{"formula": "the reaction CH3NC(CH3)NCH* + O* → CH3NC(CH3)NC* + OH* on Rh(111)", "xc": "harmonic transition-state theory on r2SCAN+rVV10//rev-vdW-DF2", "remark": "the same calculation in rev-vdW-DF2 missed its lab check on barriers; the slab's lower magnetic state isn't used", "log10 of the forward rate coefficient in s⁻¹ per surface site at 200 °C, for unit coverages of the reactants": -1.7, "log10 of the forward rate coefficient in s⁻¹ per surface site at 300 °C, for unit coverages of the reactants": 1.0, "log10 of the forward rate coefficient in s⁻¹ per surface site at 400 °C, for unit coverages of the reactants": 3.0, "300 °C reverse rate constant per site at unit coverages, log10(k/s⁻¹)": 0.4}
{"formula": "V_N defect in the interface region of Si3N4 on Si(001)", "case": "0.1 Å into the Si from interface 1, total charge +1, reaction: among the atoms of the N vacancy + H2, a step that breaks H-H and forms Si-H and Si-H", "xc": "r2SCAN", "remark": "one path at one site in one model; not checked against measurements", "reaction energy, ΔE [eV]": -1.86}
{"formula": "bare NiAl(110)", "case": "surface Ni atom (bonded to 6 Al and 4 Ni, and to C of the adsorbate; 0.1 Å below the adsorbate-free surface's top heavy atom) beside intact adsorbed COS, coverage 1.08 per nm²", "xc": "r2SCAN on r2SCAN+rVV10 geometries", "remark": "at best metastable, as a reacted form is lower", "ground-state partial charge on Ni from Bader analysis [e]": -1.25, "net Bader charge of the core-ionized nickel atom, core-hole charge included [e]": -0.57}
{"formula": "Rh(CH2CHCH2)2(CH2CHCH) adsorbed on Si-terminated MnP-type RhSi(011) (axes b < a < c)", "xc": "rev-vdW-DF2", "total net Bader charge summed over the adsorbate atoms [e]": -2.44, "work function change upon adsorption at one adsorbate per 1.58 nm² [eV]": -0.55, "highest harmonic wavenumber of the adsorbate [cm-1]": 3090}
{"formula": "Au single atom on pristine 1H-phase NbS2 monolayer, free-standing", "case": "where the adatom comes to rest", "xc": "rev-vdW-DF2", "remark": "the same calculation in r2SCAN+rVV10 missed its lab check", "absolute out-of-plane displacement from the sheet mid-plane [Å]": 2.92}
{"formula": "amorphous 5:1:6 indium-gallium-zinc oxide", "case": "Zn atom (neighbours O at 1.89, 1.92 and 1.95 Å; nearest metal Zn at 2.77 Å; 1.81 Å from the defect) at an O vacancy (charge +1; the missing O was bonded to 1 In, 1 Ga and 2 Zn; nearest metals Zn at 1.8 Å, Zn at 1.8 Å, In at 2.6 Å, Ga at 2.9 Å and Zn at 3.5 Å)", "xc": "LAK on r2SCAN geometries", "remark": "a learned potential made the glass; it may ionize in a larger cell; this form is never the stable one in HSE06", "s contribution to the local spin moment in the PAW sphere [electrons]": 0.039, "spin-up minus spin-down p occupancy of the atom's PAW sphere [electrons]": 0.048, "d-orbital spin population in the atom's PAW sphere [electrons]": 0.007}
{"formula": "cubic In2O3", "case": "In-site Hf adjacent to interstitial O, charge -1, on the In site with 6 O at 2.13 to 2.23 Å, atom: O with 1 Hf at 2.02 Å, 3 In at 2.14 to 2.38 Å and 4 O at 2.46 to 2.58 Å, part of the defect", "xc": "r2SCAN ΔSCF", "remark": "such values missed their lab check", "change in oxygen 1s binding energy from its perfect-crystal value [eV]": -1.45, "O 1s initial-state CLS vs. defect-free bulk [eV]": -1.63, "final-state contribution to the O 1s core-level shift relative to the perfect crystal [eV]": 0.18}
{"formula": "low-density amorphous InGaZnO4 (4.75 g/cm³)", "case": "O atom (bonded to 2 In and 1 Zn; 3.56 Å from the defect) at interstitial H (charge +1; as a hydroxyl; nearest metals In at 2.6 Å, In at 2.6 Å, In at 3.0 Å, Ga at 3.0 Å and Zn at 3.3 Å)", "xc": "LAK on r2SCAN geometries", "remark": "such values missed their lab check; a learned potential made the glass", "C_Q (e²qQ/h) of ¹⁷O [MHz]": 4.40}
{"formula": "BaCu2P4", "sg": "Fddd, orthorhombic", "case": "r2SCAN-optimized geometry with lattice parameters a < b < c", "xc": "LAK", "ballistic-limit conductance per cross-sectional area, current crossing the (111) plane [×10¹⁵ S/m²]": 0.0501}
{"formula": "amorphous 1:3:2 indium-gallium-zinc oxide", "case": "Ga atom (bonded to 5 O; 3.84 Å from the defect) at an O vacancy holding one H (charge -1; as H on metal; the missing O was bonded to 1 In, 1 Ga and 2 Zn; nearest metals Zn at 1.4 Å, Ga at 1.6 Å, Zn at 2.3 Å, In at 2.4 Å and Ga at 3.4 Å)", "xc": "LAK on r2SCAN geometries", "remark": "such values missed their lab check; a learned potential made the glass; it may ionize in a larger cell; metals trap two of the electrons, and in HSE06 such forms are almost never as stable as charge +1", "⁷¹Ga NMR quadrupolar coupling parameter C_Q [MHz]": 14.4}
{"formula": "clean molybdenum (110) surface", "case": "reaction F* + H* → HF (ligand's removal by adsorbed hydrogen; following HF → F* + H*), A = 1.12 nm² per surface cell", "xc": "transition-state theory on r2SCAN+rVV10", "remark": "not checked against measurements; the products lie above the transition state", "log k (base 10, s⁻¹), 100 °C": -12.8, "log k (base 10, s⁻¹), 200 °C": -7.1, "log k (base 10, s⁻¹), 300 °C": -3.5, "log k (base 10, s⁻¹), 400 °C": -0.9}
{"formula": "gaseous Mo(NtBu)2Cl⁻", "case": "singlet, anion of: bis(tert-butylimido)chloromolybdenum", "xc": "ωB97X-D3(BJ)", "distance from central Mo to ligand N [Å]": 1.740, "internuclear separation R(Mo–Cl) [Å]": 2.373, "θ(Cl–Mo–N) [degrees]": 124, "N–Mo–N angle [degrees]": 113}
{"formula": "rutile TiO2 codoped with 2 Sc_Ti and 1 W_Ti per 8 f.u.", "case": "lowest-energy atomic arrangement found, Imm2 after optimization at zero stress, referred to ideal rutile axes a ≤ b", "xc": "LDA", "remark": "not checked against measurements; the cell is polar, so this may be a frozen ferroelectric's response; undoped rutile TiO2 comes out much too soft; includes local shifts around the defects", "ionic contribution to the polarization based on formal charges [μC/cm2]": 2.7}
{"formula": "dissociative electron attachment to gas-phase SiHCl2I yielding I⁻ and SiHCl2", "xc": "r2SCAN-D4//ωB97X-D3(BJ)", "remark": "not checked against measurements", "thermochemical threshold Eth(0 K) [eV]": 0.03}
{"formula": "wurtzite CdS", "sg": "P6_3mc, hexagonal", "case": "interstitial As", "xc": "DD-RSH-CAM", "remark": "this charge state isn't settled", "nearest-neighbour As–S distance, charge state +3 [Å]": 2.30, "nearest-neighbour As–S distance, charge state +1 [Å]": 2.27, "nearest-neighbour As–S distance, charge state 0 [Å]": 2.23, "nearest-neighbour As–S distance, charge state -1 [Å]": 2.27}
{"formula": "otherwise H-covered Ge(001)-(2×1) with an in-plane strain of +1.5%", "case": "reaction Cl* + H* → HCl(g) (recombinative desorption) at the two atoms of one dimer (Ge-Cl and Ge-H), A = 2.64 nm² per surface cell", "xc": "rev-vdW-DF2//r2SCAN+rVV10", "remark": "r2SCAN+rVV10 missed its lab check on barriers; no saddle was found", "forward activation energy [eV]": 1.72}